transition-state theory on r2SCAN+rVV10 predicts that the reaction O-[C3H9Si]* + Hf(NMe2)4 → O-Hf(NMe2)3* + [C3H9Si]NMe2 (Hf(NMe2)4 = tetrakis(dimethylamido)hafnium) at a full inhibitor layer of (dimethylamino)trimethylsilane (bound by SiMe3(NMe2) → SiC3H9* + C2H6N*; 1.2 per nm²) on 0.50 ML O/W(110) in the (2×1) phase (3-fold hollow sites) (1.70 nm² cell, gas at 10 Pa) (remark: not checked against measurements; from a constrained structure, not a true saddle; with estimated vibrations) has a log10 of the prefactor of the reaction from the adsorbed state in s⁻¹ (250 °C) of 8.1.
transition-state theory on r2SCAN+rVV10 gives the reaction O-[C4H12NSi]* + Hf(OiPr)4 → O-Hf(OiPr)3* + [C4H12NSi]OiPr (Hf(OiPr)4 = tetraisopropoxohafnium) at a full inhibitor layer of bis(dimethylamino)dimethylsilane (bound by SiMe2(NMe2)2 + H* → SiC4H12N* + C2H7N; 1.7 per nm²) on amorphous HfO2 with 6.7 OH/nm² (1.19 nm² cell, gas at 10 Pa) (remark: not checked against measurements; crowded by its periodic images; one patch of a glass that a learned potential made; with estimated vibrations) a log10 of the prefactor of the reaction from the adsorbed state in s⁻¹ (250 °C) of 11.3 and a log10 of the rate constant of the reaction from the adsorbed state in s⁻¹ (250 °C) of -7.3.
transition-state theory on r2SCAN+rVV10 predicts that the reaction Ru(EtCp)2 → Ru(EtCp)* + EtCp* (Ru(EtCp)2 = bis(ethylcyclopentadienyl)ruthenium) at a full inhibitor layer of p-toluidine (bound by toluidine → C7H8N* + ½ H2; 4.0 per nm²) on bare (111) face of copper (1.48 nm² cell, gas at 10 Pa) (remark: not checked against measurements; a surface atom is drawn up, over an unknown barrier; from a constrained structure, not a true saddle; the inhibitors move aside, over an unknown barrier; with estimated vibrations) has a log10 of the prefactor of the reaction from the adsorbed state in s⁻¹ (250 °C) of 13.9 and a log10 of the rate constant of the reaction from the adsorbed state in s⁻¹ (250 °C) of -26.7.
transition-state theory on r2SCAN+rVV10 predicts that the reaction [C2H2O2]H* + RuO4 → [C2H2O2]ORuO2(OH)* at a full inhibitor layer of acetic acid (bound by AcOH → C2H3O2* + ½ H2; 7.6 per nm²) on bare (0001) face of ruthenium (1.57 nm² cell, gas at 10 Pa) (remark: not checked against measurements; each molecule is taken to wait as the bound ion; from a constrained structure, not a true saddle; the adsorbed precursor is ionized, so this holds only at about one per cell; with estimated vibrations) has a log10 of the prefactor of the reaction from the adsorbed state in s⁻¹ (250 °C) of 10.9 and a log10 of the rate constant of the reaction from the adsorbed state in s⁻¹ (250 °C) of -1.4.
transition-state theory on r2SCAN+rVV10 gives the reaction [C5H7O2]* + RuO4 → [C5H7O2]O2RuO2* at a full inhibitor layer of acetylacetone (enol) (bound by Hacac → C5H7O2* + ½ H2; 3.4 per nm²) on clean TiN (100) facet (1.78 nm² cell, gas at 10 Pa) (remark: not checked against measurements; each molecule is taken to wait as the bound ion; its electronic state is in doubt; the adsorbed precursor is ionized, so this holds only at about one per cell; with estimated vibrations) a log10 of the prefactor of the reaction from the adsorbed state in s⁻¹ (250 °C) of 10.8 and a log10 of the rate constant of the reaction from the adsorbed state in s⁻¹ (250 °C) of 1.2.
transition-state theory on r2SCAN+rVV10 predicts that the reaction O-[C4H12NSi]* + Ru(EtCp)2 → O-Ru(EtCp)* + [C4H12NSi]EtCp (Ru(EtCp)2 = bis(ethylcyclopentadienyl)ruthenium) at a full inhibitor layer of bis(dimethylamino)dimethylsilane (bound by SiMe2(NMe2)2 + H* → SiC4H12N* + C2H7N; 2.0 per nm²), less one molecule per cell, on amorphous MoO3 with an OH density of 4.1 nm⁻², as a model of native Mo oxide (1.46 nm² cell, gas at 10 Pa) (remark: not checked against measurements; from a constrained structure, not a true saddle; its electronic state is in doubt; one patch of a glass that a learned potential made; the adsorbed precursor is ionized, so this holds only at about one per cell; with estimated vibrations) has a log10 of the prefactor of the reaction from the adsorbed state in s⁻¹ (250 °C) of 13.5 and a log10 of the rate constant of the reaction from the adsorbed state in s⁻¹ (250 °C) of -19.9.